r²SCAN predicts that the HfTe(21-31) surface in No. 187 (terminated by Te over Hf) has a work function Φ of 4.39 eV.
r²SCAN predicts that the LaYNiPd(0 1 1) surface in No. 38 (terminated by Y over Pd) has a work function Φ of 2.58 eV.
r²SCAN+rVV10 predicts that the InSbS2(0001) surface in No. 166 (terminated by Sb over S) has a work function Φ of 3.20 eV.
r²SCAN gives the (111) surface of YPd2Sn in Fm-3m (ending in half a plane of Sn over Pd) a work function Φ of 4.49 eV.